First-principles data

[PBEsol] La2Ni3RhGe4 (C222), As substituting for Ge (site 1 of 3), 1 in 12: DOS near EF (about ±0.4 eV) = 0.623 states/eV per atom
[r²SCAN] PtCu2Al (P4/mmm), neutral Al-on-Pt antisite, 32-atom cell: DOS near EF (about ±0.4 eV) = 0.344 states/eV per atom
[vdW-DF] Ba3ScO (barium scandium oxide) (Pm-3m): DOS near EF (about ±0.4 eV) = 1.588 states/eV per atom, Hill-averaged shear modulus GH = 10.00 GPa, Young's modulus E in the Hill approximation = 27.11 GPa, elastic constant C11 = 35.93 GPa, elastic constant C12 = 28.97 GPa, elastic constant C44 = 19.57 GPa
[optB88-vdW] InGa2N2As (P3m1), neutral V_As, supercell of 24 atoms: DOS near EF (about ±0.4 eV) = 0.217 states/eV per atom
[r²SCAN] Ca-Ag-Zn compound CaAgZn4 (F-43m), Sc_Ca, 1-in-4 replacement: DOS near EF (about ±0.4 eV) = 0.396 states/eV per atom
[vdW-DF3-opt1] Au-Cu compound Au4Cu (I4/mmm), Pt_Au (next to 8 Au and 4 Cu), 1-in-20 replacement (remark: doubtful: the k-mesh, or the interpolation on it, may be too coarse): DOS near EF (about ±0.4 eV) = 0.270 states/eV per atom
[r²SCAN] Sc-Pd compound Sc3Pd2 (R-3), W_Sc (10-fold site), 1-in-18 replacement: DOS near EF (about ±0.4 eV) = 0.963 states/eV per atom
[r²SCAN] Sc4SbTe3 (C2/m), Se_Te (site 1 of 2), 1-in-18 replacement: DOS near EF (about ±0.4 eV) = 0.685 states/eV per atom
[HSE06] Hf3Ta2NbC6 (hafnium tantalum niobium carbide) (P-3m1), neutral V_Hf (site 1 of 2), supercell of 36 atoms: DOS near EF (about ±0.4 eV) = 0.191 states/eV per atom
[HSE06] α-Ta2C (P-3m1), Cl_C, Cl doping level: 25%: DOS near EF (about ±0.4 eV) = 0.383 states/eV per atom
[HSE06] Nb4CuSi (niobium copper silicide) (P4/mcc), Pd_Cu, 1-in-8 replacement: DOS near EF (about ±0.4 eV) = 0.669 states/eV per atom
[PBEsol] Ti4InC2P (P-6m2), Ta_Ti (site 2 of 2), 1-in-16 replacement: DOS near EF (about ±0.4 eV) = 0.459 states/eV per atom
[PBEsol] Ta-W-Mo-Ru compound Ta2W2MoRu5 (P2/m): DOS near EF (about ±0.4 eV) = 0.644 states/eV per atom
[r²SCAN] La3Co3Ni3As5P (Cmme), close pair: DOS near EF (about ±0.4 eV) = 0.555 states/eV per atom, pair interaction energy E_int (negative values indicate attraction) = -0.070 eV
[r²SCAN] Zr-Ta-Ir compound ZrTaIr2 (P4/mmm): DOS near EF (about ±0.4 eV) = 0.672 states/eV per atom
[r²SCAN] Ta2WMoSe8 (tantalum tungsten molybdenum selenide) (P-6m2), Sb_Se (site 2 of 4), 1-in-32 replacement: DOS near EF (about ±0.4 eV) = 0.444 states/eV per atom
[PBEsol] CoPtGeSi (Pmc21), Fe_Co, 1-in-8 replacement: DOS near EF (about ±0.4 eV) = 0.333 states/eV per atom
[LDA] Zr6FeAs2 (P31m): DOS near EF (about ±0.4 eV) = 0.927 states/eV per atom
[PBEsol] Ti2NbSi2 (titanium niobium silicide) (P4/mbm), neutral V_Nb, supercell of 30 atoms: DOS near EF (about ±0.4 eV) = 0.603 states/eV per atom
[HSE06] Ag2Cu7Al3 (Imm2), neutral Cu vacancy (site 2 of 4), 36-atom cell: DOS near EF (about ±0.4 eV) = 0.221 states/eV per atom
[HSE06] Hf4CuSi (P4/mcc), Nb substituting for Hf, 1 in 16: DOS near EF (about ±0.4 eV) = 0.693 states/eV per atom
[HSE06] La3Rh2Ag2Ge4 (lanthanum rhodium silver germanide) (Immm), Pt_Ag, 1-in-6 replacement: DOS near EF (about ±0.4 eV) = 0.441 states/eV per atom
[LDA] Rh2CuGe (rhodium copper germanide) (Fm-3m), neutral Cu_Ge, supercell of 32 atoms: DOS near EF (about ±0.4 eV) = 0.671 states/eV per atom
[HSE12] Ta2PdS6 (C2/m), N substituting for S (site 2 of 3), 1 in 18: DOS near EF (about ±0.4 eV) = 0.093 states/eV per atom
[r²SCAN+SOC] ThSi2-type YSi2 (I41/amd): DOS near EF (about ±0.4 eV) = 0.422 states/eV per atom
[HSE06] La3Pt3Ge (lanthanum platinum germanide) (P-1), neutral V_Ge, supercell of 28 atoms: DOS near EF (about ±0.4 eV) = 0.586 states/eV per atom
[r²SCAN] Cu9Al2Ge (copper aluminum germanide) (P4/mmm), Sb_Ge, 1-in-4 replacement: DOS near EF (about ±0.4 eV) = 0.290 states/eV per atom
[PBEsol] La2YSb2 (lanthanum yttrium antimonide) (P4/mbm), Si_Sb, 1-in-16 replacement: DOS near EF (about ±0.4 eV) = 0.884 states/eV per atom
[HSE06] Pd-Au-Ag-In compound PdAuAgIn (I-4m2), Ni_Pd, 1-in-8 replacement: DOS near EF (about ±0.4 eV) = 0.303 states/eV per atom
[r²SCAN] Pd-Al compound PdAl2 (Fm-3m), Pt_Pd, Pt doping level: 25% (remark: doubtful): DOS near EF (about ±0.4 eV) = 0.318 states/eV per atom
[BEEF-vdW] CaLaFe2O6 (calcium lanthanum iron oxide) (Pmn21), Y_La, 1-in-4 replacement: DOS near EF (about ±0.4 eV) = 0.514 states/eV per atom, spin polarisation in the vicinity of the Fermi level = -56.50 %, total magnetic moment per cell = 26.88 Bohr magnetons, max. atomic spin moment ms = 2.929 Bohr magnetons
[PBEsol] Nb2AlC MAX phase, O_C, 1-in-8 replacement: DOS near EF (about ±0.4 eV) = 0.385 states/eV per atom